First-principles data

Crystal, Symmetry, Method, Result
barium pentatitanate, "P21/c, No. 14", r2SCAN + SOC, valence-band spin splitting Δ_v 0.00 meV; linear spin-splitting coefficient for holes 0.00 eV Å; conduction-band spin splitting 0.00 meV; SOC-induced spin-splitting parameter α (conduction band) 0.00 eV Å
Cs3Sr2SnBr9, "P-3m1, No. 164", r2SCAN + SOC, valence-band spin splitting Δ_v 0.00 meV; linear spin-splitting coefficient for holes 0.00 eV Å; conduction-band spin splitting 0.00 meV; SOC-induced spin-splitting parameter α (conduction band) 0.00 eV Å
RhOF, "Pmmn, No. 59", r2SCAN + SOC, valence-band spin splitting Δ_v 0.00 meV; linear spin-splitting coefficient for holes 0.00 eV Å; conduction-band spin splitting 0.00 meV; SOC-induced spin-splitting parameter α (conduction band) 0.00 eV Å
TlCeCuS3, "Cmcm, No. 63", r2SCAN + SOC, valence-band spin splitting Δ_v 0.00 meV; linear spin-splitting coefficient for holes 0.00 eV Å; conduction-band spin splitting 0.00 meV; SOC-induced spin-splitting parameter α (conduction band) 0.00 eV Å
BaAu2O4, "I41/a, No. 88", r2SCAN + SOC, valence-band spin splitting Δ_v 0.00 meV; linear spin-splitting coefficient for holes 0.00 eV Å; conduction-band spin splitting 0.00 meV; SOC-induced spin-splitting parameter α (conduction band) 0.00 eV Å
CsLi2TlCl6, "Cm, No. 8", r2SCAN + SOC, valence-band spin splitting Δ_v 0.00 meV; conduction-band spin splitting 0.00 meV
NaGaSn2Br6, "R3, No. 146", r2SCAN + SOC, valence-band spin splitting Δ_v 23 meV; linear spin-splitting coefficient for holes 0.34 eV Å; conduction-band spin splitting 180 meV; SOC-induced spin-splitting parameter α (conduction band) 0.88 eV Å
La2Hf2O5Te2, "I4/mmm, No. 139", r2SCAN + SOC, valence-band spin splitting Δ_v 0.00 meV; linear spin-splitting coefficient for holes 0.00 eV Å; conduction-band spin splitting 0.00 meV; SOC-induced spin-splitting parameter α (conduction band) 0.00 eV Å